Computed values

Within DFT-r2SCAN, La2Pd9Al (space group Cmmm) is found to have a mean Bader charge (La) of 1.68 e, a mean Bader charge (Pd) of -0.56 e and a mean Bader charge (Al) of 1.69 e.
Within DFT-r2SCAN, rhombohedral Sc-Ru-Pt-In compound Sc4Ru2PtIn (space group R-3m) is found to have a mean Bader charge (Sc) of 1.54 e, a mean Bader charge (Ru) of -1.63 e, a mean Bader charge (Pt) of -2.02 e and a mean Bader charge (In) of -0.86 e.
Within r²SCAN+rVV10, tetragonal Sr8As5I (space group I-4) is found to have a mean Bader charge (Sr) of 1.38 e, a mean Bader charge (As) of -2.03 e and a mean Bader charge (I) of -0.91 e.
orthorhombic Ba3GeSe4 (space group Pmn21) was studied in r²SCAN+rVV10, where its mean Bader charge (Ba) equals 1.44 e, its mean Bader charge (Ge) equals 0.67 e and its mean Bader charge (Se) equals -1.25 e.
KTP-type RbSnO(AsO4) was studied in DFT-r2SCAN, where its mean Bader charge (Rb) equals 0.89 e, its mean Bader charge (Sn) equals 2.64 e, its mean Bader charge (As) equals 2.85 e and its mean Bader charge (O) equals -1.27 e.
CrAsO4 (space group Imma) was studied in r²SCAN+U, where its mean Bader charge (Cr) equals 1.95 e, its mean Bader charge (As) equals 2.84 e and its mean Bader charge (O) equals -1.20 e.
Within DFT-r2SCAN, orthorhombic Mg-Pd-Sn compound Mg8Pd2Sn3 (space group Cmmm) is found to have a mean Bader charge (Mg) of 1.46 e, a mean Bader charge (Pd) of -3.21 e and a mean Bader charge (Sn) of -1.76 e.
Within DFT-r2SCAN, Ti4IrIn (space group C2/m) is found to have a mean Bader charge (Ti) of 0.76 e, a mean Bader charge (Ir) of -2.10 e and a mean Bader charge (In) of -0.93 e.
CrFeSb (space group F-43m) was studied in DFT-r2SCAN, where its mean Bader charge (Cr) equals 0.72 e, its mean Bader charge (Fe) equals -0.16 e and its mean Bader charge (Sb) equals -0.56 e.
Within DFT-r2SCAN, orthorhombic Fe3GeC (space group Cmcm) is found to have a mean Bader charge (Fe) of 0.54 e, a mean Bader charge (Ge) of -0.37 e and a mean Bader charge (C) of -1.25 e.
monoclinic CsSeO3F (space group P21/c) was studied in DFT-r2SCAN, where its mean Bader charge (Cs) equals 0.94 e, its mean Bader charge (Se) equals 2.95 e, its mean Bader charge (O) equals -1.08 e and its mean Bader charge (F) equals -0.66 e.
Within DFT-r2SCAN, tetragonal HfZrRh2Cu2In2 (space group P-4m2) is found to have a mean Bader charge (Hf) of 1.63 e, a mean Bader charge (Zr) of 1.59 e, a mean Bader charge (Rh) of -1.36 e, a mean Bader charge (Cu) of -0.45 e and a mean Bader charge (In) of 0.20 e.